VASP (PBE) gives Ag on Pd(100) at +2% strain, at 285 K and 0.5 ML/s a downward interlayer diffusion barrier of 0.491 eV, a log₁₀ of the nucleation density in islands/cm² of 13.00, a fraction of the seed layer still exposed at 1 ML of 18.3 % and an atoms embedded in the seed layer by exchange of 0.0 %.
VASP (PBE) gives Au on Pd(100) at −2% strain, at 380 K and 0.5 ML/s a downward interlayer diffusion barrier of 0.488 eV, a log₁₀ of the nucleation density in islands/cm² of 12.42, a fraction of the seed layer still exposed at 1 ML of 1.66 % and an atoms embedded in the seed layer by exchange of 0.0 %.